Computed values

## SrMg2Sb2O8 in No. 148
DFT-HSE06 results
E_form: -2.0 eV atom⁻¹

## LiAg2SbSe4 in P-42m
DFT-PBEsol results
CBM effective mass: 0.67 m0

## BiInSe2Te in No. 166
r²SCAN+D3(BJ) results
hole effective mass m_h* harmonically averaged over directions: 0.779 m0

## AgCu7 in No. 225
MACE-MPA-0 (machine-learned potential) results
remark: without LO-TO splitting
highest-frequency Γ mode without LO–TO splitting: 244 cm⁻¹

## SrY4Ag5 in No. 123
DFT-PBEsol results
bulk modulus B_0: 64 GPa

## URh2Sn2 in I4/mmm
DFT-PBEsol results
remark: not the ground state
density: 11.15 g/cm3
mean distance to the closest neighbouring atom: 2.713 Å
cell length a: 4.230 Å
unit-cell edge length c: 11.34 Å
⟨d⟩ from the Sn site to its 5 NNs: 2.606 Å

## Na2ZnSnSe4 in I-42m, I-42m order with 100% unlike pairs
DFT-HSE06 results
average volume per atom: 24 Å^3/atom

## Ni2CuIn in P4/mmm
MACE-MPA-0 (machine-learned potential) results
E_form: -0.1 eV atom⁻¹